According to r2SCAN+U, NaCaMoF₆ [P-31c, No. 163] has a density-of-states mass of conduction electrons of 0.76 m0, an effective density of states in the conduction band at room temperature of 1.6e+19 per cm³, a splitting between the lowest CB and the next like-spin CB of 0.30 eV, a density-of-states mass m_d* for holes of 40 m0, a N_v at room temperature of 6.5e+21 per cm³ and an energy offset ΔE to the next same-spin valence band of 0.00 eV.